[DFT-r2SCAN] tetragonal Zr2NbAu (space group P42/mmc, no. 131), wavelength: 633, thickness: 10: average 700–1350 nm optical absorption per particle volume for a small spherical nanoparticle in water = 2.6 μm² per μm³, ⟨ε2^inter⟩ (λ = 800–2500 nm) = 64.2
[DFT-r2SCAN] LuPd2Sn (space group Fm-3m): average 700–1350 nm optical absorption per particle volume for a small spherical nanoparticle in water = 6.2 μm² per μm³, average 400–700 nm optical absorption per particle volume for a small spherical nanoparticle in water = 24.8 μm² per μm³
[DFT-PBEsol] SrRh4Zn6 (space group P-6m2), wavelength: 633, thickness: 10: average 700–1350 nm optical absorption per particle volume for a small spherical nanoparticle in water = 4.4 μm² per μm³, ⟨ε2^inter⟩ (λ = 800–2500 nm) = 47.1
[r²SCAN+rVV10] Zr2CuSb3 (space group P-4m2): average 700–1350 nm optical absorption per particle volume for a small spherical nanoparticle in water = 5.6 μm² per μm³, average 400–700 nm optical absorption per particle volume for a small spherical nanoparticle in water = 12.8 μm² per μm³
[DFT-r2SCAN] CaLuNi2Ge4 (space group Amm2): average 700–1350 nm optical absorption per particle volume for a small spherical nanoparticle in water = 8.7 μm² per μm³, average 400–700 nm optical absorption per particle volume for a small spherical nanoparticle in water = 15.8 μm² per μm³
[DFT-r2SCAN] orthorhombic CaNiGa2 (space group Cmcm, no. 63): average 700–1350 nm optical absorption per particle volume for a small spherical nanoparticle in water = 6.0 μm² per μm³, average 400–700 nm optical absorption per particle volume for a small spherical nanoparticle in water = 20.9 μm² per μm³